LDA run on alpha-quartz GeO2 (space group P3121), (0001) surface, 9.4 Å film (remark: doubtful) finished: mean nearest-neighbor separation = 1.736 Å, closest atom–atom distance = 1.715 Å
LDA run on monoclinic Sn2BiSb3Te8 (space group Pm, #6), 2D sheet, 1 layer finished: electron affinity (EA) = 4.5 eV
PBEsol run on trigonal Ta3Nb3CN2 (space group P3, #143) finished: DOS within ~0.4 eV of EF = 0.331 states/eV per atom, ΔE_mix vs. P31m TaNbN and P31m TaNbC = -24.07 meV per atom
HSE06 run on K2Na4MnCl8 (space group I4/mmm) finished: magnetic moment per atom = 0.3 Bohr magnetons per atom
SevenNet-0 (machine-learned potential) run on monoclinic Ag3In2BiO6 (space group C2/m, #12) finished: elastic Debye temperature θD = 219.7 K
PBEsol run on monoclinic In2GeSiO7 (space group Cm, #8) finished: cell parameter a = 6.600 Å, unit-cell edge length b = 8.770 Å, lattice parameter c = 4.848 Å, conventional-cell β = 102.0 °
PBE run on orthorhombic CsLaCdN2(100) surface (space group Cmc21, #36), 7.4 Å film finished: computed E_gap = 0.4 eV
PBEsol run on trigonal In6P3Sb2As (space group P31m, #157) finished: E_form = -0.1 eV/atom
PBE run on Nb2SbO7F (space group Amm2) finished: electron effective mass m* = 0.52 m_e
rVV10 run on orthorhombic AlB2N3 (space group Amm2, #38) finished: cell volume per atom = 10 Å³/atom
PBEsol run on Pd(110) surface, 9.8 Å film (remark: doubtful: it includes the strain energy of another functional's geometry) finished: γ_surf = 2.0 J m-2; vs experiment: Pd (fcc, Fm-3m): mean surface energy 2.1 J/m²
RPBE run on monoclinic Mg5CdO6 (space group C2/m, #12), neutral point defect V_O (next to 6 Mg), 36-atom cell, from the pure elements (remark: doubtful: it includes the strain energy of another functional's geometry) finished: defect formation energy = 6.4 eV
r²SCAN run on monoclinic AlGaBN3 (space group Pm, #6) finished: ΔE_mix vs. P3m1 AlB2N3 and P3m1 AlGa2N3 = 99.61 meV per atom
PBE run on t-ZrO2(100) surface, 7.2 Å film finished: electron affinity (EA) = 2.5 eV; vs experiment: ZrO2 (phase not stated): electron affinity 2.5 eV
r2SCAN+SOC run on rhombohedral TaNb2HfC3 (space group R3m, #160) finished: DOS within ~0.4 eV of EF = 0.417 states/eV per atom
PW91 run on HfZrGe2O8 (space group I-4), Ga substituting for Ge (site 2 of 2), 1 in 4 (remark: doubtful: it includes the strain energy of another functional's geometry) finished: substitution energy E_sub = 1.5 eV